Computed values

We ran PBEsol+D3(BJ) on MgBe2SeS2 (space group Cc, No. 9) (ε = +2.4% along [001], all other strain components zero) and found that its calculated band gap is 3.00 eV.
We ran DFT (PBEsol) on Mn3AgAs (space group P-4m2, No. 115) and found that its calculated band gap is 0.00 eV.
We ran HSE06 hybrid DFT on GaAlNP (space group P3m1, No. 156) (at 4.5 GPa) and found that its calculated band gap is 0.00 eV.
When Mg2AsH (space group R-3m) is calculated with HSE12, the calculated band gap is 2.74 eV.
We ran HSE06 hybrid DFT on HgCd4SeTe4 (space group R3m) (+1.5% biaxial strain in the (0001) plane, other dimensions held) and found that its calculated band gap is 0.74 eV.
We ran r2SCAN meta-GGA on ScCu4Au (space group F-43m) (on the lattice of ScNi4Au) and found that its calculated band gap is 0.00 eV.
We ran HISS on Rb2ZrClI3Br2 (space group Cm, No. 8) and found that its calculated band gap is 3.34 eV.
We ran HSE06 hybrid DFT on MgBeZn2Se4 (space group R3m, No. 160) (cell parameters taken from MgBeZn2S4) and found that its calculated band gap is 3.10 eV.